With RPBE ΔSCF on r²SCAN+rVV10 geometries, we obtain for a Mo atom (bonded to 5 Cl) of intact adsorbed MoCl5 on Mo(110), with half a layer of O in threefold hollows (2×1) (coverage 0.89 per nm²) (remark: its lab check passed, but had no case like this; partly dissociated, with a bond stretched by over 18%; at best metastable, as a reacted form is lower; about the mean of a spin-split line; less sure for a transition metal in a compound) a Mo 3d5/2 core-level binding energy relative to EF (calibrated against one experimental peak) of 228.97 eV and a Mo 3d5/2 chemical shift referenced to the substrate's own Mo 3d5/2 line of 1.07 eV.